[binary-encounter-Bethe (BEB) theory on G0W0 levels//ωB97X-D3(BJ)] gaseous SiF4(PMe3), name: tetrafluoro(trimethylphosphine)silicon (remark: this method missed its lab check): maximum total electron-impact ionization cross section = 18.8 Å²
[PBEsol on HSE06 geometries] 4H-SiC (P6₃mc), silicon-site germanium next to silicon-site aluminum, 4H polytype, charge 0, spin 1/2, on the hexagonal site of Si and the hexagonal site of Si, about C1 symmetry, nucleus: Si with 4 C at 1.87 to 1.90 Å, 1.87 Å from the atom with the most spin (remark: probably depends on the cell's size): spin-up minus spin-down electron count in the atom's Voronoi cell = 0.008 electrons
[r2SCAN+rVV10] hydroxylated monoclinic ZrO₂ (1̄11) facet with 4.5 μ-OH groups per nm², N atom (bonded to 2 C, and to Zr of the surface) of intact adsorbed imidazole, coverage 0.75 per nm²: d_min(N–C) = 1.32 Å, maximum N–C bond length = 1.38 Å, N–Zr bond length to the surface = 2.40 Å, vertical distance above the highest heavy atom of the adsorbate-free surface = 0.8 Å
[HSE06+rVV10 on r2SCAN+rVV10 geometries] one Zr atom on free-standing monolayer 1T-PtS2 with one S vacancy in the upper face (remark: not checked against measurements; a trap on the path costs more to leave; from below, a trap on the path costs more to leave; assumes that the spin changes freely): energy barrier for penetration through the sheet from above, measured from the landing site = 2.94 eV, out-of-plane diffusion barrier across the sheet from the bottom side, from the landing site = 0.42 eV
[HISS] Ga1 In1 O4 Zn1 (P2/m), zinc-site lithium next to oxygen-site fluorine, with its cations ordered, on the O site with 3 In + 1 Zn neighbours at a mean 2.12 Å, net spin 1 μB at charge +1 and 0 μB at charge 0, in a metastable form at charge +1 (remark: from an extrapolated curve; such barriers missed their lab check, and real ones can be far lower): Marcus barrier for electron capture in charge state +1 = 0.78 eV, classical h⁺ capture barrier (CCD curve crossing, q_initial = 0) = 0.06 eV, ΔE_b for h⁺ capture (Marcus), initial charge state 0 = 0.07 eV
[r2SCAN+rVV10//rev-vdW-DF2] the reaction NiCl2* → NiCl* + Cl* on Ni/Si-terminated NiSi(111) precovered with 2.6 Si per nm², 1.16 nm² cell (remark: the same calculation in rev-vdW-DF2 missed its lab check on clean surfaces' barriers; it may split as it lands): transition-state energy relative to the adsorbed reactant = 0.24 eV
[r2SCAN] N1 Ti1 (Fm3̄m), ordered substitutional alloy with S occupying 1/8 of the N sites, neutral Ti8N7S cell of symmetry Fm-3m, in tension along [100], other stresses relaxed: separation of the titanium–sulfur neighbours most extended by the load at 0% applied tensile strain = 2.351 Å, separation of the titanium–sulfur neighbours most extended by the load at 1% applied tensile strain = 2.377 Å, separation of the titanium–sulfur neighbours most extended by the load at 2.5% applied tensile strain = 2.417 Å, separation of the titanium–sulfur neighbours most extended by the load at 5% applied tensile strain = 2.484 Å, separation of the titanium–sulfur neighbours most extended by the load at 7.5% applied tensile strain = 2.551 Å, separation of the titanium–sulfur neighbours most extended by the load at 10% applied tensile strain = 2.616 Å
[rev-vdW-DF2] the reaction SiH3N(CH3)2* → N(CH3)2* + SiH3* on Ni-terminated δ-Ni2Si(100) (axes b < a < c) precovered with 3.8 N(CH3)2 per nm², 1.05 nm² cell (remark: this method missed its lab check on clean surfaces' barriers; the surface itself rearranges; the layer rearranges into a higher form than its reference, and a lower one may exist; the barrier may be too high, as the path starts above the reactants' lowest state): transition-state energy relative to the adsorbed reactant = 1.97 eV
[DD-r2SCAN] cubic CaF₂, fluorine vacancy next to calcium-site sodium, in its lowest form at each charge (remark: not checked against measurements): transition level ε(0/-) measured from the VBM = 10.66 eV, pressure dependence of the (0/-1) level above E_V, d(E_T − E_V)/dP = 35 meV/GPa, linear pressure coefficient of E_CBM − ε(0/-1) = 36 meV/GPa
[PBEsol on rescaled r2SCAN geometries] Rh1 Si1 (Pnma), self-supporting film (orientation (001), thickness 1.28 nm), 16 atomic layers, both faces Si-terminated and cut 0.93 Å above the next Rh layer (remark: this method missed its lab check on elements' work functions): WF = 4.76 eV
[rev-vdW-DF2] solid Sc(C12H19N2)(C5H5)2 (C12H19N2 has SMILES CC(C)N=C([N-]C(C)C)C1=CC=CC1), molecular crystal, space group P21/c, 4 formula units per primitive cell, hypothetical packing copied from the Y analogue (remark: this method missed its lab check on differences between like compounds; this functional's sublimation energies depend on the pseudopotentials): sublimation energy excluding zero-point and thermal contributions = 132.8 kJ/mol, latent heat of sublimation at 298 K, estimated by subtracting 2RT from the static energy = 127.9 kJ/mol, rigid-molecule static sublimation energy (in-crystal molecular geometry) = 141.7 kJ/mol, molecular relaxation energy (gas-phase minimum minus isolated molecule at its crystal geometry) = -8.9 kJ/mol
[B2GP-PLYP-D3(BJ)//ωB97X-D3(BJ)] the gas-phase dissociative ionization e⁻ + Co(CO)(NO)(NMe3) → Co(CO)(NO)⁺ + NMe3 + 2 e⁻ (remark: not checked against measurements): 0 K thermochemical threshold energy = 8.01 eV
[rev-vdW-DF2 on r2SCAN+rVV10 geometries] hydrogenated amorphous silicon, with 10% H (modelled as H12Si108), reaction Si-Si + HCl → Si-Cl + H-Si of one molecule with one Si-Si bond, at the bond with the lowest transition state found (remark: barely checked against measurements; a learned potential made the glass; probably about 0.2 eV too low, to judge by coupled cluster on molecules; the molecule may have easier ways to react; the attacked bond doesn't fully break): E_a (from the molecule's lowest state next to the bond) = 0.07 eV
[LC-ωPBE-D3(BJ)/SMD//B3LYP-D4] aqueous Ta-O scission with OH⁻ as the etching species (TaO(OH)₂-OTaO(OH)₂ cluster for Ta₂O₅), no further explicit waters, etchant at 1 mol/L, hydrolysis (remark: this method missed its lab check; rough, as its top isn't a saddle; the metal has fewer neighbors than in many solids, so may react far more easily than its film; the metal may hold too few waters; with so few waters the barrier may be far off; ωB97M-V's barriers on metals are below measured ones; forms with a further bridge, which can be much lower, were left out): overall free-energy barrier ΔG‡ (25 °C, largest climb from the reactants or any earlier minimum) = 71.8 kJ/mol, log10 of the per-bond transition state theory rate in s⁻¹ at 25 °C in 1 M etchant = 0.2
[r2SCAN+rVV10 on rev-vdW-DF2 geometries] bare GaN(101̄0) surface, ordered monolayer of the amine C10H6F17N (R-NH2 → RNH2*, R = 1H,1H,2H,2H-perfluorodecyl), 2.03 molecules per nm², 1 per cell (remark: this kind of calculation missed its lab check; such changes were mostly too negative; protons moved, so the layer isn't quite the equation's product): change in work function after coating, taken as the vacuum-level step with band bending neglected = -0.27 eV
[harmonic transition-state theory on RPBE//rev-vdW-DF2] reaction Mo((CH3)3CN)2(N(CH3)2)2* → Mo((CH3)3CN)(N(CH3)2)2* + (CH3)3CN* on Si-terminated tetragonal MoSi2(112) precovered with 2.4 N(CH3)2 per nm², 1.65 nm² cell (remark: the surface itself rearranges; the layer rearranges into a higher form than its reference, and a lower one may exist; may be too fast, as any rise to the separated fragments isn't counted; the reactant is unbound in this method, so this means little): log10 of the forward rate constant in s⁻¹ at 200 °C = -15.6, log10 of the forward rate constant in s⁻¹ at 300 °C = -10.8, log10 of the forward rate constant in s⁻¹ at 400 °C = -7.4